monoclinic BaI7LaPb (space group C2/m, #12) was studied in r2SCAN, where its volume equals 68.6 Å³/atom.
Within HSE06, cubic AlF6NaTl2 (space group Fm-3m, #225) is found to have a magnetic moment of 0.00 μB/atom.